Simulation summary

- rhombohedral Sn3GeO8 (R-3): PBEsol lowest optical phonon at the zone centre (negative if imaginary) 72.94 cm⁻¹